Simulation summary

| Crystal | Case | Method | Remark | Core-level Te 3d binding-energy shift (relative to the perfect crystal) [eV] |
|---|---|---|---|---|
| CdTe | Cd-site Na next to Te-site Cl, charge 0, atom: Te with 3 Cd at 2.79 to 2.81 Å and 1 Na at 3.04 Å, 3.0 Å from the defect | PBEsol ΔSCF on r²SCAN geometries | such values missed their lab check, which had only other elements | -0.35 |